1. Sr2Pt4Zn3Al [P-4m2], neutral Zn-on-Pt antisite (site 1 of 3), 40-atom cell: r²SCAN+SOC average DOS within approximately ±0.4 eV of the Fermi level 0.366 states/eV per atom
2. rhombohedral Mg-Ni-Ga compound MgNi₆Ga₈ [R3̄, no. 148]: DFT-PBEsol average DOS within approximately ±0.4 eV of the Fermi level 0.334 states/eV per atom, G_Hill 67.81 GPa, Hill-averaged Young's modulus 173.8 GPa, stiffness matrix element C11 212.4 GPa, stiffness matrix element C12 89.09 GPa, stiffness matrix element C13 74.26 GPa